Crystal	System	Functional	Remark	Result
ZnO (P63mc) with Zr on 2.78% of the Zn sites (1.2×10²¹ cm⁻³)	periodic array of neutral dopants, at the undoped r2SCAN lattice, no spin-orbit coupling	LAK on r2SCAN geometries	the same calculation in HSE06 missed its lab check	Fermi level above the valence band edge 3.041 eV; rise of the absorption edge 1.788 eV; optical effective mass of the electrons 0.572 m_e; unscreened plasma energy 2.38 eV
ZnO:Ti (P63mc, [Ti] = 1.2×10²¹ cm⁻³, 2.78% of Zn sites)	periodically repeated neutral dopants, lattice constants fixed at the undoped r2SCAN values, no SOC	LAK on r2SCAN geometries	the same calculation in HSE06 missed its lab check	Fermi level above the valence band edge 3.028 eV; rise of the absorption edge 1.775 eV; optical effective mass of the electrons 0.595 m_e; unscreened plasma energy 2.33 eV
GaN in the P63mc structure containing 9.2×10²⁰ germanium impurities per cubic centimeter on 2.08% of the gallium lattice positions	periodically repeated neutral dopants, lattice constants fixed at the undoped r2SCAN values, no SOC	TASK on r2SCAN geometries	the same calculation in HSE06 missed its lab check	Fermi level above the valence band edge 4.068 eV; rise of the absorption edge 1.246 eV; optical effective mass of the electrons 0.408 m_e; unscreened plasma energy 1.76 eV
antimony-doped germanium (Fd-3m) with a substitutional dopant concentration of 3.4×10²⁰ cm⁻³ (0.781 at.%)	periodic neutral impurities, r2SCAN lattice of the undoped host, spin-orbit coupling neglected, conduction band minimum taken at the L point	r2SCAN	the same calculation in HSE06 missed its lab check; the sampled k-points may miss some valleys	Fermi level above the valence band edge 0.735 eV; rise of the absorption edge 0.369 eV; optical effective mass of the electrons 0.146 m_e; unscreened plasma energy 1.80 eV
Ti-substituted R3m InGaZnO4 (Zn-site fraction 6.25%, dopant density 7.7×10²⁰ cm⁻³)	non-SOC calculation, crystal with distinct Ga and Zn layers, ordered array of charge-neutral dopants, undoped lattice constants from r2SCAN	LAK on r2SCAN geometries	the same calculation in HSE06 missed its lab check; the Fermi level is uncertain	Fermi level above the valence band edge 3.380 eV; rise of the absorption edge 1.424 eV
diamond-cubic Ge (Fd-3m) with 3.12% of its atoms replaced by Bi (1.4×10²¹ cm⁻³)	periodic neutral impurities, r2SCAN lattice of the undoped host, spin-orbit coupling neglected, conduction band minimum taken at the L point	LAK on r2SCAN geometries	the same calculation in HSE06 missed its lab check; the Fermi level is uncertain; the sampled k-points may miss some valleys	Fermi level above the valence band edge 1.123 eV; rise of the absorption edge 0.368 eV
InGaZnO4 (R3m) with Ge on 6.25% of the In sites (7.7×10²⁰ cm⁻³)	crystal with Ga and Zn in separate layers, periodic array of neutral dopants, at the undoped r2SCAN lattice, no spin-orbit coupling	LAK on r2SCAN geometries	the same calculation in HSE06 missed its lab check	Fermi level above the valence band edge 2.844 eV; rise of the absorption edge 0.874 eV; optical effective mass of the electrons 0.399 m_e; unscreened plasma energy 1.63 eV
β-Ga2O3 (C2/m) with substitutional Nb_Ga at a concentration of 3.2×10²¹ cm⁻³ (8.33% of Ga sites)	neutral impurity under periodic boundary conditions, site surrounded by 6 O, site-symmetry group m (C_s), cell held at the undoped r2SCAN lattice, without spin-orbit coupling	r2SCAN	the same calculation in HSE06 missed its lab check; dopant states pin the Fermi level, so the carrier count is an estimate	Fermi level above the valence band edge 3.995 eV; rise of the absorption edge 1.029 eV
ZnO (P63mc) with Si on 2.78% of the Zn sites (1.2×10²¹ cm⁻³)	periodic array of neutral dopants, at the undoped r2SCAN lattice, no spin-orbit coupling	LAK on r2SCAN geometries	the same calculation in HSE06 missed its lab check	Fermi level above the valence band edge 2.993 eV; rise of the absorption edge 1.740 eV; optical effective mass of the electrons 0.569 m_e; unscreened plasma energy 2.39 eV
P42/mnm SnO2 with [Cl_O] = 1.1×10²¹ cm⁻³ (2.08% of O sites)	neutral dopant superlattice, r2SCAN cell parameters of the undoped host, mm2 (C_2v) symmetry at the dopant, SOC excluded	r2SCAN	the same calculation in HSE06 missed its lab check; another form is close in energy, and other methods may prefer it	Fermi level above the valence band edge 3.077 eV; rise of the absorption edge 1.483 eV; optical effective mass of the electrons 0.406 m_e; unscreened plasma energy 1.98 eV
Zr-substituted R3m InGaZnO4 (Ga-site fraction 4%, dopant density 4.9×10²⁰ cm⁻³)	non-SOC calculation, crystal with distinct Ga and Zn layers, ordered array of charge-neutral dopants, undoped lattice constants from r2SCAN	TASK on r2SCAN geometries	the same calculation in HSE06 missed its lab check	Fermi level above the valence band edge 3.397 eV; rise of the absorption edge 0.735 eV; optical effective mass of the electrons 0.374 m_e; unscreened plasma energy 1.35 eV
β-Ga2O3 (C2/m) with substitutional Br_O at a concentration of 1.6×10²¹ cm⁻³ (2.78% of O sites)	periodic array of neutral dopants, site beside 3 Ga (1 of them tetrahedral), at the undoped r2SCAN lattice, no spin-orbit coupling	LAK on r2SCAN geometries	the same calculation in HSE06 missed its lab check; forms that distort the whole host were lower	Fermi level above the valence band edge 4.511 eV; rise of the absorption edge 1.279 eV; optical effective mass of the electrons 0.487 m_e; unscreened plasma energy 2.12 eV
GaN:Sn (P63mc, [Sn] = 1.2×10²¹ cm⁻³, 2.78% of Ga sites)	periodically repeated neutral dopants, lattice constants fixed at the undoped r2SCAN values, no SOC	LAK on r2SCAN geometries	the same calculation in HSE06 missed its lab check	Fermi level above the valence band edge 3.789 eV; rise of the absorption edge 1.273 eV; optical effective mass of the electrons 0.495 m_e; unscreened plasma energy 1.84 eV
4H-SiC (space group P6₃mc) in which As replaces 2.08% of the C atoms (1.0×10²¹ cm⁻³)	ordered array of neutral impurities on hexagonal (h) sites, 4 nearest-neighbor Si, pure host's r2SCAN lattice, local symmetry 3m, spin-orbit coupling neglected	LAK on r2SCAN geometries	the same calculation in HSE06 missed its lab check; another form is close in energy, and other methods may prefer it; the Fermi level is uncertain	Fermi level above the valence band edge 3.157 eV
InGaZnO4:Nb (R3m, 25% substitution on the In site, [Nb] = 3.1×10²¹ cm⁻³)	crystal with Ga and Zn in separate layers, periodic array of neutral dopants, at the undoped r2SCAN lattice, site symmetry 3m, no spin-orbit coupling	TASK on r2SCAN geometries	the same calculation in HSE06 missed its lab check; another form is close in energy, and other methods may prefer it; dopant states pin the Fermi level, so the carrier count is an estimate	Fermi level above the valence band edge 3.758 eV; rise of the absorption edge 1.093 eV
InGaZnO4:Ge (R3m, 11.1% substitution on the In site, [Ge] = 1.4×10²¹ cm⁻³)	non-SOC calculation, crystal with distinct Ga and Zn layers, ordered array of charge-neutral dopants, undoped lattice constants from r2SCAN	r2SCAN	the same calculation in HSE06 missed its lab check	Fermi level above the valence band edge 2.908 eV; rise of the absorption edge 1.172 eV; optical effective mass of the electrons 0.471 m_e; unscreened plasma energy 2.00 eV
P42/mnm SnO2 with [Br_O] = 1.7×10²¹ cm⁻³ (3.12% of O sites)	periodic array of neutral dopants, at the undoped r2SCAN lattice, site symmetry m, no spin-orbit coupling	TASK on r2SCAN geometries	the same calculation in HSE06 missed its lab check; another form is close in energy, and other methods may prefer it	Fermi level above the valence band edge 4.052 eV; rise of the absorption edge 1.636 eV; optical effective mass of the electrons 0.479 m_e; unscreened plasma energy 2.23 eV
InGaZnO4 (R3m) with F on 6.25% of the O sites (3.1×10²¹ cm⁻³)	crystal with Ga and Zn in separate layers, periodic array of neutral dopants, site beside 1 Ga and 3 Zn, at the undoped r2SCAN lattice, site symmetry 3m, no spin-orbit coupling	r2SCAN	the same calculation in HSE06 missed its lab check; another form is close in energy, and other methods may prefer it	Fermi level above the valence band edge 3.806 eV; rise of the absorption edge 2.062 eV; optical effective mass of the electrons 0.657 m_e; unscreened plasma energy 2.54 eV
P-4m2 phase of Si3Ge in which bismuth substitutes for 4.17% of the silicon atoms (1.5×10²¹ dopants per cm³)	ordered alloy, periodic array of neutral dopants, site beside 2 Si and 2 Ge, at the undoped r2SCAN lattice, site symmetry mm2, no spin-orbit coupling	LAK on r2SCAN geometries	the same calculation in HSE06 missed its lab check; another form is close in energy, and other methods may prefer it; the sampled k-points may miss some valleys	Fermi level above the valence band edge 1.294 eV; optical effective mass of the electrons 0.489 m_e; unscreened plasma energy 2.06 eV
InGaZnO4 (R3m) with Ge on 25% of the In sites (3.1×10²¹ cm⁻³)	crystal with Ga and Zn in separate layers, periodic array of neutral dopants, at the undoped r2SCAN lattice, no spin-orbit coupling	HSE06 on r2SCAN geometries	this method missed its lab check	Fermi level above the valence band edge 4.474 eV; rise of the absorption edge 1.485 eV; optical effective mass of the electrons 0.614 m_e; unscreened plasma energy 2.62 eV
heavily doped InP (F-43m) with 3.7% substitution of In by Sn ([Sn] = 7.3×10²⁰ cm⁻³)	ordered neutral dopants, r2SCAN+rVV10 lattice parameters of the pristine host, spin-orbit coupling neglected	HSE06 on r2SCAN geometries	this method missed its lab check; the Fermi level is uncertain; the sampled k-points may miss some valleys	Fermi level above the valence band edge 2.341 eV; rise of the absorption edge 1.048 eV
In2O3 (Ia-3) with W on 3.12% of the In sites (9.5×10²⁰ cm⁻³)	periodic array of neutral dopants, site beside 6 O, at the undoped r2SCAN lattice, site symmetry 2, no spin-orbit coupling	LAK on r2SCAN geometries	the same calculation in HSE06 missed its lab check; another form is close in energy, and other methods may prefer it	Fermi level above the valence band edge 3.127 eV; rise of the absorption edge 1.218 eV; optical effective mass of the electrons 0.408 m_e; unscreened plasma energy 1.80 eV
heavily nitrogen-doped 3C-SiC (F-43m, doping concentration 1.5×10²¹ cm⁻³, 3.12% C-site substitution)	periodically repeated neutral dopants, lattice constants fixed at the undoped r2SCAN values, no SOC	r2SCAN	the same calculation in HSE06 missed its lab check	Fermi level above the valence band edge 2.356 eV; optical effective mass of the electrons 0.373 m_e; unscreened plasma energy 2.36 eV
heavily doped SiGe (F-43m) with 3.7% substitution of Ge by P ([P] = 8.7×10²⁰ cm⁻³)	ordered alloy supercell, periodic charge-neutral doping, pristine r2SCAN lattice constants, SOC not included	LAK on r2SCAN geometries	the same calculation in HSE06 missed its lab check; the Fermi level is uncertain	Fermi level above the valence band edge 1.332 eV